Calculated properties

compound, system, theory, remark, result
pristine α-quartz SiO2(0001) reconstructed to close the surface with siloxane bridges, "reaction H2S → SH* + H* (dissociative adsorption), lateral cell size 1.44 nm²", RPBE//r2SCAN+rVV10, not checked against measurements, adsorption energy before reaction (negative if bound) 0.07 eV
"H-covered Si(001)-2×1, strained by −1.5% in its plane", "reaction PH3(g) + H* → PH2* + H2(g) (exchange with a surface group; the two bonds swap partners) at a surface Si atom, lateral cell area of 2.29 nm²", rev-vdW-DF2//r2SCAN+rVV10, not checked against measurements, "adsorption energy before reaction (negative if bound) -0.19 eV; reaction energy (from the separated reactants to the separated products) -0.31 eV; reaction energy (from the separated reactants to the adsorbed products, before desorption) -0.35 eV; desorption energy of the gaseous product 0.04 eV"